DFT results

formula & case & theory & remark & result \\
\hline
MFM capacitor at V = 0 (film: Pca21 HfO2 (001), both electrodes: IrO2 (100) with O termination) & 8 cation planes thick, rutile IrO2 strained to fit the film, abrupt single-domain model, polarization counted from cubic fluorite, at the interface that the polarization points away from & r2SCAN+rVV10 & not checked against measurements; the electrode is strained by up to 5.1%; the film became distorted at an interface; the film reconstructed here & areal density of contacts from the film's O to the electrode's Ir 7.6 per nm²; shortest length of contacts from the film's O to the electrode's Ir 1.86 Å; mean length of contacts from the film's O to the electrode's Ir 1.95 Å; areal density of contacts from the film's Hf to the electrode's O 11.5 per nm²; shortest length of contacts from the film's Hf to the electrode's O 2.12 Å; mean length of contacts from the film's Hf to the electrode's O 2.37 Å \\
a shorted capacitor of tetragonal (P4mm) PbTiO3 (001) between Ir-ended IrAl(001) electrodes & 16 cation planes thick, ending in TiO2 below and PbO above, CsCl-type IrAl strained to fit the film, abrupt single-domain model, polarized toward the top interface, at the interface that the polarization points away from & r2SCAN+rVV10 & not checked against measurements; the electrode is strained by up to 8.3% & areal density of contacts from the film's O to the electrode's Ir 13.3 per nm²; shortest length of contacts from the film's O to the electrode's Ir 2.06 Å; mean length of contacts from the film's O to the electrode's Ir 2.06 Å; areal density of contacts from the film's Ti to the electrode's Ir 26.6 per nm²; shortest length of contacts from the film's Ti to the electrode's Ir 3.06 Å; mean length of contacts from the film's Ti to the electrode's Ir 3.07 Å \\